DFT results

With rev-vdW-DF2, we obtain for the reaction Al(CH3)* → Al* + CH3* on Al/Rh-terminated RhAl(110) precovered with 5.9 Al(CH3) per nm² (surface cell area 1.01 nm²) (remark: the barrier may be too high, as the path starts above the reactants' lowest state; the saddle has no imaginary mode on a rigid slab) a stretched Al-C bond length in the TS geometry (bond breaking) of 3.12 Å, a q_Bader(ads) at the TS of -0.18 e and a ZPE correction to the forward barrier of -0.03 eV.
Calculations on the reaction Al(C2H5)(Cp)* → Al(C2H5)* + (Cp)* on Al/Ru-terminated RuAl(110) with rev-vdW-DF2 yield a stretched Al-C bond length in the TS geometry (bond breaking) of 2.77 Å, a magnitude of the imaginary frequency at the transition state in the rigid-slab approximation of 125 1/cm, a q_Bader(ads) at the TS of 0.29 e and a ZPE correction to the forward barrier of -0.02 eV.
With rev-vdW-DF2, we obtain for Al(CH2CHCH2)I2(ads) → AlI2(ads) + CH2CHCH2(ads) on Ni2Al3(10-11) with Al termination (remark: the barrier may be too low, as DFT didn't follow the whole path) a stretched Al-C bond length in the TS geometry (bond breaking) of 3.01 Å, a magnitude of the imaginary frequency at the transition state in the rigid-slab approximation of 38 1/cm, a q_Bader(ads) at the TS of -2.49 e and a ZPE correction to the forward barrier of -0.01 eV.
Calculations on the reaction Al(CH3)3I* + ZrI3* → Al(CH3)2I* + Zr(CH3)I3* on D0₂₃-structured ZrAl3(110) with Al termination with rev-vdW-DF2 (remark: the saddle is only one stage's, and another may be higher; the barrier may be too low, as DFT didn't follow the whole path; DFT didn't follow the whole path) yield a stretched Al-C bond length in the TS geometry (bond breaking) of 3.27 Å, a forming C-Zr bond distance at the TS of 2.62 Å, a magnitude of the imaginary frequency at the transition state in the rigid-slab approximation of 28 1/cm, a q_Bader(ads) at the TS of -1.20 e and a ZPE correction to the forward barrier of 0.01 eV.
Calculations on the reaction Al(CH3)F2* → AlF2* + CH3* on Al-terminated NiAl(100) with rev-vdW-DF2 yield a stretched Al-C bond length in the TS geometry (bond breaking) of 2.53 Å, a magnitude of the imaginary frequency at the transition state in the rigid-slab approximation of 71 1/cm, a q_Bader(ads) at the TS of -1.30 e and a ZPE correction to the forward barrier of -0.01 eV.
With rev-vdW-DF2, we obtain for the reaction Al(CH3CH(CH2)CH3)2(Cp)* → Al(CH3CH(CH2)CH3)(Cp)* + CH3CH(CH2)CH3* on Al/Cu-terminated θ-CuAl2(101) a stretched Al-C bond length in the TS geometry (bond breaking) of 2.25 Å, a magnitude of the imaginary frequency at the transition state in the rigid-slab approximation of 42 1/cm, a q_Bader(ads) at the TS of -0.36 e and a ZPE correction to the forward barrier of -0.01 eV.
With rev-vdW-DF2, we obtain for decomposition of adsorbed Al(CH3)Cl2 to adsorbed AlCl2 and adsorbed CH3 on the Rh(100) surface (remark: the saddle is mainly another motion than the bond's breaking) a stretched Al-C bond length in the TS geometry (bond breaking) of 2.34 Å, a magnitude of the imaginary frequency at the transition state in the rigid-slab approximation of 35 1/cm, a q_Bader(ads) at the TS of 0.48 e and a ZPE correction to the forward barrier of -0.01 eV.
With rev-vdW-DF2, we obtain for Al(CH3)2Cl* → Al(CH3)Cl* + CH3* on the Al/Co-terminated CoAl(110) surface with 14.3 preadsorbed Al atoms/nm² (surface cell area 0.91 nm²) a stretched Al-C bond length in the TS geometry (bond breaking) of 2.84 Å, a magnitude of the imaginary frequency at the transition state in the rigid-slab approximation of 71 1/cm, a q_Bader(ads) at the TS of -1.25 e and a ZPE correction to the forward barrier of -0.02 eV.